- Ir5Sn7 (P-4n2), wavelength: 633, thickness: 10: r2SCAN colour coordinate b* 0.0, chroma C* 1, solar absorptance αs (flat surface) 51 %, daylight transmittance at a film thickness of 10 nm 23 %, spectral bandwidth of optical hyperbolicity 0.00 eV, difference in reflectivity between polarization directions at a wavelength of 633 nm 1 points
- NiTa8C4S8 (P-3m1), wavelength: 555, thickness: 200: r2SCAN colour coordinate b* -8, chroma C* 8, solar absorptance αs (flat surface) 52 %, daylight transmittance at a film thickness of 200 nm 1 %, spectral bandwidth of optical hyperbolicity 0.79 eV, difference in reflectivity between polarization directions at a wavelength of 555 nm 17 points
- YCoGa2 (Cmcm, no. 63), wavelength: 633, thickness: 10: r2SCAN colour coordinate b* 7, chroma C* 7, solar absorptance αs (flat surface) 46 %, daylight transmittance at a film thickness of 10 nm 22 %, spectral bandwidth of optical hyperbolicity 0.00 eV, difference in reflectivity between polarization directions at a wavelength of 633 nm 5 points
- LiCaPb (P-6m2, no. 187), wavelength: 633, thickness: 10: r2SCAN colour coordinate b* -4, chroma C* 8, solar absorptance αs (flat surface) 53 %, daylight transmittance at a film thickness of 10 nm 25 %, spectral bandwidth of optical hyperbolicity 0.00 eV, difference in reflectivity between polarization directions at a wavelength of 633 nm 21 points
- MgPd5Te (P4/mmm, no. 123), wavelength: 633, thickness: 10: PBEsol colour coordinate b* 5, chroma C* 4.9, solar absorptance αs (flat surface) 34 %, daylight transmittance at a film thickness of 10 nm 22 %, spectral bandwidth of optical hyperbolicity 0.00 eV, difference in reflectivity between polarization directions at a wavelength of 633 nm 5 points
- Nb2Cr2C3 (Cmcm), wavelength: 633, thickness: 10: r2SCAN colour coordinate b* 3, chroma C* 3, solar absorptance αs (flat surface) 43 %, daylight transmittance at a film thickness of 10 nm 21 %, spectral bandwidth of optical hyperbolicity 0.00 eV, difference in reflectivity between polarization directions at a wavelength of 633 nm 4 points
- W2AlSi3 (P4mm, no. 99), wavelength: 555, thickness: 200: PBEsol colour coordinate b* -2, chroma C* 2, solar absorptance αs (flat surface) 55 %, daylight transmittance at a film thickness of 200 nm 0.00 %, spectral bandwidth of optical hyperbolicity 0.02 eV, difference in reflectivity between polarization directions at a wavelength of 555 nm 10 points
- TiTaOs2 (Fm-3m, no. 225), wavelength: 633, thickness: 10: r2SCAN colour coordinate b* -7, chroma C* 7, solar absorptance αs (flat surface) 45 %, daylight transmittance at a film thickness of 10 nm 16 %, spectral bandwidth of optical hyperbolicity 0.00 eV, difference in reflectivity between polarization directions at a wavelength of 633 nm 0 points
- YZnSn (P63/mmc, no. 194), wavelength: 633, thickness: 10: r2SCAN+rVV10 colour coordinate b* 1, chroma C* 5, solar absorptance αs (flat surface) 48 %, daylight transmittance at a film thickness of 10 nm 21 %, spectral bandwidth of optical hyperbolicity 0.02 eV, difference in reflectivity between polarization directions at a wavelength of 633 nm 9 points
- Ti6ON5 (C2/m, no. 12), wavelength: 633, thickness: 10: r2SCAN colour coordinate b* 15, chroma C* 16, solar absorptance αs (flat surface) 24 %, daylight transmittance at a film thickness of 10 nm 51 %, spectral bandwidth of optical hyperbolicity 0.00 eV, difference in reflectivity between polarization directions at a wavelength of 633 nm 0 points
- Mg6GaGe2 (P-62m), wavelength: 1240, thickness: 10: r2SCAN+rVV10 colour coordinate b* -1, chroma C* 5, solar absorptance αs (flat surface) 40 %, daylight transmittance at a film thickness of 10 nm 10 %, spectral bandwidth of optical hyperbolicity 0.42 eV, difference in reflectivity between polarization directions at a wavelength of 1240 nm 30 points
- Ti5CuGa3 (P63/mcm, no. 193), wavelength: 555, thickness: 200: PBEsol colour coordinate b* 0.0, chroma C* 1, solar absorptance αs (flat surface) 45 %, daylight transmittance at a film thickness of 200 nm 0.00 %, spectral bandwidth of optical hyperbolicity 0.00 eV, difference in reflectivity between polarization directions at a wavelength of 555 nm 2 points
- IrAl3 (P63/mmc, no. 194), wavelength: 633, thickness: 10: r2SCAN colour coordinate b* 0.0, chroma C* 0.0, solar absorptance αs (flat surface) 62 %, daylight transmittance at a film thickness of 10 nm 37 %, spectral bandwidth of optical hyperbolicity 0.00 eV, difference in reflectivity between polarization directions at a wavelength of 633 nm 4 points
- Ti3Sn (Cmcm), wavelength: 633, thickness: 10: PBEsol colour coordinate b* 2, chroma C* 2, solar absorptance αs (flat surface) 42 %, daylight transmittance at a film thickness of 10 nm 23 %, spectral bandwidth of optical hyperbolicity 0.00 eV, difference in reflectivity between polarization directions at a wavelength of 633 nm 6 points
- Ta4W (I4/m, no. 87), wavelength: 1064, thickness: 10: PBEsol colour coordinate b* 0.0, chroma C* 0.0, solar absorptance αs (flat surface) 34 %, daylight transmittance at a film thickness of 10 nm 25 %, spectral bandwidth of optical hyperbolicity 0.00 eV, difference in reflectivity between polarization directions at a wavelength of 1064 nm 2 points
- VWNi6 (Pmm2, no. 25), wavelength: 633, thickness: 10: r2SCAN colour coordinate b* -2, chroma C* 2, solar absorptance αs (flat surface) 37 %, daylight transmittance at a film thickness of 10 nm 8 %, spectral bandwidth of optical hyperbolicity 0.00 eV, difference in reflectivity between polarization directions at a wavelength of 633 nm 4 points
- Sc4Zn (C2/m, no. 12), wavelength: 633, thickness: 10: r2SCAN colour coordinate b* 1, chroma C* 2, solar absorptance αs (flat surface) 44 %, daylight transmittance at a film thickness of 10 nm 29 %, spectral bandwidth of optical hyperbolicity 0.00 eV, difference in reflectivity between polarization directions at a wavelength of 633 nm 3 points
- WZnAl2 (I4/mmm), wavelength: 633, thickness: 10: r2SCAN colour coordinate b* -6, chroma C* 6, solar absorptance αs (flat surface) 55 %, daylight transmittance at a film thickness of 10 nm 21 %, spectral bandwidth of optical hyperbolicity 0.00 eV, difference in reflectivity between polarization directions at a wavelength of 633 nm 9 points